ScTi2N3 (space group No. 164) (lattice fixed to that of ScHf2N3) was studied in r2SCAN meta-GGA, where its average nearest-neighbor distance equals 2.243 Å and its ⟨d⟩ from the Ti site to its 6 NNs equals 2.233 Å.